Q: What does rev-vdW-DF2 give for the decomposition of Si3H8* to SiH3SiHSiH3* + H* over silicon-terminated Mo3Si(110) with preadsorbed iodine (5.9 atoms/nm²) (1.35 nm² cell) (remark: the layer rearranges into a higher form than its reference, and a lower one may exist)?
A: The Si-H bond length in the transition state (breaking bond) is 2.24 Å, the magnitude of the imaginary vibrational wavenumber at the saddle point, slab kept rigid is 432 1/cm, the q_Bader(ads) at the TS is -0.36 e and the change in forward activation energy on including zero-point energy is -0.04 eV.

Task: estimate the rev-vdW-DF2 result for Si3H8(ads) → SiH3SiHSiH3(ads) + H(ads) on acac-precovered (1.9 nm⁻²) Ni/Si-terminated NiSi(111) (1.54 nm² cell, acac: acetylacetonate).
Answer: Si-H bond length in the transition state (breaking bond) 1.98 Å, magnitude of the imaginary vibrational wavenumber at the saddle point, slab kept rigid 303 1/cm, q_Bader(ads) at the TS 0.00 e and change in forward activation energy on including zero-point energy -0.07 eV

Task: estimate the rev-vdW-DF2 result for the reaction SiH2I2* → SiHI2* + H* on Ni-terminated δ-Ni2Si(100) (axes b < a < c) precovered with 2.9 PF3 per nm² (1.05 nm² cell) (remark: the layer rearranges into a higher form than its reference, and a lower one may exist).
Answer: Si-H bond length in the transition state (breaking bond) 1.97 Å, magnitude of the imaginary vibrational wavenumber at the saddle point, slab kept rigid 302 1/cm, q_Bader(ads) at the TS 0.13 e and change in forward activation energy on including zero-point energy -0.07 eV

Q: What does rev-vdW-DF2 give for Si3H8* → SiH3SiHSiH3* + H* on Si-terminated RhSi(011) (MnP type, b < a < c) with 8.8 Cl nm⁻² preadsorbed (1.58 nm² cell) (remark: the barrier may be far too high, as the path may not begin at the reactant's lowest pose; the layer rearranges into a higher form than its reference, and a lower one may exist; the barrier may be too low, as DFT didn't follow the whole path)?
A: The Si-H bond length in the transition state (breaking bond) is 1.93 Å, the magnitude of the imaginary vibrational wavenumber at the saddle point, slab kept rigid is 310 1/cm, the q_Bader(ads) at the TS is 0.30 e and the change in forward activation energy on including zero-point energy is -0.05 eV.

Q: What does rev-vdW-DF2 give for the elementary step Si3H8* → SiH3SiHSiH3* + H* on tetragonal WSi2(112) (Si termination) with CH3 pre-adsorbed at 4.8 per nm² (1.24 nm² cell) (remark: the barrier may be too high, as the path starts above the reactants' lowest state; the surface itself rearranges; the layer rearranges into a higher form than its reference, and a lower one may exist)?
A: The Si-H bond length in the transition state (breaking bond) is 1.83 Å, the magnitude of the imaginary vibrational wavenumber at the saddle point, slab kept rigid is 672 1/cm, the q_Bader(ads) at the TS is -0.27 e and the change in forward activation energy on including zero-point energy is -0.11 eV.

Task: estimate the rev-vdW-DF2 result for cleavage of Si3H8* into SiH3SiHSiH3* and H* on CoSi(100) with Co/Si termination and 1.9 preadsorbed Cp per nm² (1.56 nm² cell).
Answer: Si-H bond length in the transition state (breaking bond) 2.50 Å, magnitude of the imaginary vibrational wavenumber at the saddle point, slab kept rigid 496 1/cm, q_Bader(ads) at the TS -0.25 e and change in forward activation energy on including zero-point energy -0.07 eV